1. α-cristobalite SiO₂(101) with a single-silanol density of 4.9 nm⁻², band of the Si-O stretch of O bonded to Si and Y (the lower in wavenumber of 2 such; one mode per cell) at the reacting site before the step Y-O-H* + HfCl4 → Y-O-HfCl3* + HCl (earlier: YCp3 binds at O-H and loses Cp as CpH, then H2O replaces the grafted group's Cp with OH, releasing CpH (twice)), 1.6 nm² supercell: r²SCAN+rVV10 (remark: not checked against measurements; one OH had gained or lost an atom beforehand, which the equation doesn't show; noisy force constants) infrared intensity (per cell, field normal to the surface) 0.6 km/mol
2. corundum (Al₂O₃), C–Zn defect pair (C(O)–Zn(Al)), charge +2, spin 1/2, about C1 symmetry, nucleus: Al with 5 O at 1.84 to 1.99 Å and 1 C at 2.18 Å, 2.18 Å from the atom with the most spin: DD-PBE0 on HSE06 geometries quadrupole coupling eQVzz/h of ²⁷Al 5.23 MHz, net spin on the atom (in its Voronoi cell) 0.028 electrons
3. beta-Ga2O3 in C2/m, Be on Ga's site next to Ti on Ga's site, charge +1, spin 1/2, on the Ga site with 4 O at a mean 1.84 Å and the Ga site with 6 O at a mean 2.00 Å, about Cs symmetry, nucleus: Ga with 6 O at 1.91 to 2.10 Å, 2.1 Å from the atom with the most spin, mean of 2 alike: r²SCAN on HSE06 geometries (remark: the isotropic part lacks core polarization; in a test radical the isotropic part was over 25% off the all-electron value) isotropic ⁶⁹Ga hyperfine coupling a -48.1 MHz, axial ⁶⁹Ga hyperfine coupling b (A∥ = a + 2b) -1.12 MHz
4. cubic Y₂O₃ in Ia3̄, H–O defect pair (Hᵢ–Oᵢ), charge 0, spin 1/2, about C1 symmetry, nucleus: O with 1 O at 2.23 Å and 4 Y at 2.25 to 2.47 Å, part of the defect and with the most spin: DD-PBE0 on HSE06 geometries (remark: this charge is never the stable one) isotropic ¹⁷O hyperfine coupling a -53.6 MHz, axial ¹⁷O hyperfine coupling b (A∥ = a + 2b) -97.3 MHz, quadrupole coupling eQVzz/h of ¹⁷O -11.7 MHz, net spin on the atom (in its Voronoi cell) 0.622 electrons
5. melt-quenched amorphous InGaZnO₄ (quench rate 3 K/ps), O atom (bonded to 1 In, 2 Ga and 1 Zn; 3.07 Å from the defect) at interstitial H (charge +1; as a hydroxyl; nearest metals Ga at 2.5 Å, In at 2.7 Å, Ga at 2.9 Å, In at 3.1 Å and Zn at 3.1 Å): HSE06 on r²SCAN geometries (remark: such values missed their lab check; a learned potential made the glass) quadrupole coupling C_Q of ¹⁷O -2.81 MHz
6. cristobalite-like GeSe₂ in I4̄2d, Te replacing Se: r²SCAN+rVV10 Bader charge of the Te atom (defect charge 0) -0.14 e, Bader charge of the Te atom (defect charge -2) -0.09 e
7. reaction Rh(hfac)(CO)2* → Rh(hfac)(CO)* + CO* on Rh(111) precovered with 4.5 C2H5 per nm², 1.57 nm² cell, hfac: hexafluoroacetylacetonate: rev-vdW-DF2 Rh-C distance in the transition state (breaking bond) 2.13 Å, magnitude of the transition state's imaginary frequency (rigid slab) 88 cm-1, net Bader charge on the adsorbate in the transition state -0.77 e, zero-point correction to the forward barrier -0.03 eV
8. monoclinic HfO2 in P21/c, Y on Hf's site next to interstitial H, charge -1, spin 1/2, about C1 symmetry, nucleus: Hf with 7 O at 2.07 to 2.25 Å, 3.19 Å from the atom with the most spin: DD-PBE0 on HSE06 geometries (remark: this charge is never the stable one) net spin on the atom (in its Voronoi cell) 0.163 electrons
9. sinoite (Si₂N₂O), Cr replacing Si, M_tot = 3 μ_B at q = -1, M_tot = 4 μ_B at q = -2: r2SCAN (remark: this method missed its lab check) transition level above valence band (-1/-2) 4.64 eV, transition level below conduction band (-1/-2) 0.99 eV
10. SiMe2(NMe2)2 adsorbed on hydroxylated wurtzite ZnO(0001), with 5.6 bridging OH per nm², coverage 0.92 per nm², intact: r²SCAN+rVV10 (remark: the slab has an unscreened polarization field; a bond of the surface opens) shortest bond from adsorbate N to surface Zn 2.11 Å, shortest bond from adsorbate Si to surface O 1.85 Å, largest change in Si-N bond length on adsorption 0.166 Å, largest change in Si-C bond length on adsorption 0.076 Å, largest change in C-N bond length on adsorption 0.039 Å
11. the aqueous cleavage of the Ge-Si bond of GeH2F-SiH3 (a cluster model of SiGe) by HF, 3 further explicit waters, etchant at 1 mol/L, direct path with no adduct: DLPNO-CCSD(T)/CBS//B3LYP-D4 plus ωB97M-V/SMD solvation (remark: this method missed its lab check; ωB97M-V's barriers for Ge and SiGe are far above those from measured etch rates) Gibbs energy barrier at 25 °C (largest rise from the reactants or any minimum reached first) 174.3 kJ/mol, log10 of the Eyring rate per bond in s⁻¹ (25 °C, 1 mol/L of etchant) -17.7
12. MgO in Fm3̄m, Ga–H defect pair (Ga(Mg)–Hᵢ), charge 0, C3v symmetry, local vibrational mode: the highest of 2, mainly a stretch of Ga-H: r2SCAN (remark: the neighbours' giving way would lower it by roughly 1%) anharmonic fundamental wavenumber (along this mode alone) 2250 cm-1, anharmonic first-overtone wavenumber 4430 cm-1, anharmonic fundamental wavenumber (with D in place of H) 1620 cm-1, anharmonic H/D wavenumber ratio 1.389, anharmonic change of the wavenumber (from the harmonic one) -3.3 %
13. HfZrO4 in Pc, La on Zr's site, net spin 1 μB at charge 0 and 0 μB at charge -1: DD-r²SCAN (remark: the same atoms are lower as another defect) mass-weighted displacement ΔQ between the charge states (0/-1) 2.89 amu^½ Å, largest displacement of an atom between the charge states (0/-1) 0.24 Å
14. SiO₂/4H-SiC(112̄0) stack, Si atom (bonded to 1 N at 1.76 Å, 1 O at 1.79 Å and 2 C at 1.80 to 1.82 Å; bonded to the added N; 0.9 Å into the 4H-SiC from the interface) at N on C's site with added H (charge +2; 0.5 Å into the 4H-SiC from the interface) in a stack: PBEsol ΔSCF on HSE06 geometries (remark: atoms' shifts narrowly missed their lab check; one small model of the interface; the frozen core made Si's shifts 12% too large in test molecules) core-level Si 2p binding-energy shift (relative to the mean line inside the 4H-SiC without the defect) 2.49 eV, initial-state part of the Si 2p shift (relative to the mean line inside the 4H-SiC without the defect) 2.19 eV, final-state (screening) part of the Si 2p shift (relative to the mean line inside the 4H-SiC without the defect) 0.30 eV
15. BP:C (F-43m, [C] = 1.3×10²¹ cm⁻³, 3.12% of the P sublattice), without spin-orbit coupling, periodic arrangement of neutral dopant atoms, undoped bulk r2SCAN cell dimensions: r2SCAN (remark: not checked against measurements) number of free holes per dopant 1
16. gaseous NiH(dmap), name: (1-dimethylamino-2-propoxo)hydridonickel: G0W0@ωB97X-D3(BJ)//ωB97X-D3(BJ) (remark: not checked against measurements) binding energy of occupied level 31 (counted from the highest, with levels of like energy grouped) 15.8 eV, binding energy of occupied level 32 (counted from the highest, with levels of like energy grouped) 16.4 eV, binding energy of occupied level 33 (counted from the highest, with levels of like energy grouped) 16.4 eV, binding energy of occupied level 34 (counted from the highest, with levels of like energy grouped) 16.9 eV, binding energy of occupied level 35 (counted from the highest, with levels of like energy grouped) 17.2 eV, binding energy of occupied level 36 (counted from the highest, with levels of like energy grouped) 17.3 eV
17. aqueous Ti-O scission with H₃PO₄ as the etching species (Ti(OH)₃-OTi(OH)₃ cluster for TiO₂), 4 additional explicit water molecules, 1 M etchant, pathway in which the metal first binds the incoming group: r²SCAN-D4/SMD//B3LYP-D4 (remark: this method missed its lab check; a lower path may exist; the metal has fewer neighbors than in many solids, so may react far more easily than its film; the metal may hold too few waters; ωB97M-V's barriers on metals are below measured ones; forms with a further bridge, which can be much lower, were left out) Gibbs energy barrier at 25 °C (largest rise from the reactants or any minimum reached first) 50.3 kJ/mol, log10 of the Eyring rate per bond in s⁻¹ (25 °C, 1 mol/L of etchant) 4.0
18. amorphous In-Ga-Zn-O (In:Ga:Zn = 1:4:1), Ga atom (bonded to 4 O; 3.52 Å from the defect) at an O vacancy (charge 0; the missing O was bonded to 3 Ga; nearest metals Ga at 1.2 Å, Ga at 1.7 Å, Ga at 3.0 Å, Zn at 3.1 Å and Ga at 3.5 Å): LAK on r²SCAN geometries (remark: such values missed their lab check; a learned potential made the glass) quadrupole coupling C_Q of ⁷¹Ga 22.3 MHz
19. Mo₃Al in Pm3̄n, one B atom captured by the Mo monovacancy, B coordination: 11 Mo + 1 Al, one Al shifted from Al site to Mo site, includes vacancy creation, B source: B₂H₆ (H₂ evolved), reference for removed Mo: pure element: r2SCAN (remark: not checked against measurements) solution energy (without zero-point energy) 2.73 eV, solution energy (with zero-point energy) 2.33 eV
20. otherwise H-covered Si(001)-2×1, band of the rock of GeH2 bonded to two Ge (mixed with the rock of GeH3 bonded to Ge; one mode per cell) at the reacting site after the step Ge2H6(g) → Ge2H5* + H* (at the two atoms of one dimer (bare Ge and bare Ge)), 2.4 nm² cell: r²SCAN+rVV10 (remark: the product may have lower forms) share of the named motion in the band 76 %
21. reaction Ir(C2H4)2(acac)* → Ir(C2H4)(acac)* + C2H4* on Ir(211) precovered with 2.2 Si per nm², 1.82 nm² cell, acac: acetylacetonate: harmonic transition-state theory on RPBE//rev-vdW-DF2 (remark: an adsorbed state may be short-lived; only an estimate, as no saddle converged; may be too fast, as any rise to the separated fragments isn't counted) log10 of the forward rate constant in s⁻¹ (200 °C) 6.1, log10 of the forward rate constant in s⁻¹ (300 °C) 7.2, log10 of the forward rate constant in s⁻¹ (400 °C) 8.0
22. the reaction AlCl3* → AlCl2* + Cl* on Al-terminated γ-TiAl(110) precovered with 4.4 N(CH3)2 per nm², 1.37 nm² cell: rev-vdW-DF2 (remark: this method missed its lab check on clean surfaces' barriers; the surface itself rearranges; the layer rearranges into a higher form than its reference, and a lower one may exist; the saddle has no imaginary mode on a rigid slab) activation barrier from the adsorbed reactant 0.33 eV
23. WO₃ in the amorphous state, reaction W-O + HCl → W-Cl + H-O of one molecule with one W-O bond, one typical bond, r = 1.93 Å, θ(W–O–W) = 109°, nearest neighbors of attacked W: 6 O, of leaving O: 2 W: rev-vdW-DF2 on r²SCAN+rVV10 geometries (remark: the same calculation in r2SCAN+rVV10 missed its lab check on reaction energies; a learned potential made the glass; its cells are open ones, with large voids; the search is unsure in glasses with a metal; the attacked bond doesn't fully break) reaction energy (from the free gas and the empty glass, negative if favourable) 0.10 eV
24. amorphous In-Ga-Zn oxide (In:Ga:Zn = 5:1:6), O atom (bonded to 2 In and 2 Zn; 3.36 Å from the defect) at an O vacancy with one H 2.6 Å away (charge -1; as H on metal; the missing O was bonded to 2 In and 2 Zn; the metals nearest to the vacant site are In at 1.6 Å, In at 1.9 Å, Zn at 2.6 Å, Zn at 2.7 Å and Zn at 2.9 Å): HSE06 on r²SCAN geometries (remark: such values missed their lab check; a learned potential made the glass; it may ionize in a larger cell; metals trap two of the electrons, and in HSE06 such forms are almost never as stable as charge +1) quadrupole coupling C_Q of ¹⁷O -2.59 MHz